First-principles data

At the DFT-r2SCAN level, CaIn5O8 (space group R-3m) shows a shear modulus of 45 GPa and a Young's modulus of 123 GPa.
At the DFT-r2SCAN level, Mn3Pd7 (space group C2/m) shows a shear modulus of 58 GPa and a Young's modulus of 156 GPa.
At the r2SCAN+rVV10 level, CPbSc3 (space group Pm-3m) shows a shear modulus of 86 GPa and a Young's modulus of 203 GPa.
At the DFT-r2SCAN level, IrNbTa2 (space group Fm-3m) shows a shear modulus of 115 GPa and a Young's modulus of 299 GPa.
According to DFT-r2SCAN, K2O3Zn2 (space group P21/c) has a shear modulus of 32 GPa and a Young's modulus of 84 GPa.
At the DFT-r2SCAN level, AuLaO3 (space group C2/m) shows a shear modulus of 47 GPa and a Young's modulus of 125 GPa.
At the DFT-r2SCAN level, Ca7O32PtSn16 (space group P1) shows a shear modulus of 38 GPa and a Young's modulus of 97 GPa.
According to r2SCAN+rVV10, Pd5Y3 (space group P-62m) has a shear modulus of 31 GPa and a Young's modulus of 84 GPa.
At the DFT-r2SCAN level, FeSiTc2 (space group Pmn21) shows a shear modulus of 52 GPa and a Young's modulus of 144 GPa.
At the r2SCAN+rVV10 level, K5Br4Cl (space group R-3m) shows a shear modulus of 10 GPa and a Young's modulus of 24 GPa.
At the r2SCAN+rVV10 level, uzonite (tetraarsenic pentasulfide) shows a shear modulus of 9 GPa and a Young's modulus of 21 GPa.
At the DFT-r2SCAN level, IrSSb (space group Pca21) shows a shear modulus of 98 GPa and a Young's modulus of 242 GPa.